Calculated properties

| Formula | Symmetry | Functional | Remark | Energy relative to the composition-weighted average of La3AlO6 and Y3AlO6 in their Cmc21 forms [meV per atom] |
|---|---|---|---|---|
| LaY5Al2O12 | Cm | PBEsol | - | 9.717 |
| La2YAlO6 | P2_1 | RPBE | doubtful: it includes the strain energy of another functional's geometry | -1.342 |